Calculated properties

Sb2SeTe2 (R3m); PET-OMAD-S+D3(BJ) (machine-learned potential); lowest q = 0 optical phonon frequency ν_opt (minus sign if imaginary): 67.66 cm^-1
AuCl, sheet; HSE06; theoretical bandgap: 3.45 eV
Fe (I-43m); LDA; net magnetization: 0.43 μ_B/atom [observed: Fe (Im-3m): saturation moment per atom 2.22 μB (ground state)]
SnSi4Ge5 (I-4m2), biaxial ε_∥ = +3%, (001) plane; HSE06; theoretical lowest direct band-gap energy E_dir: 0.521 eV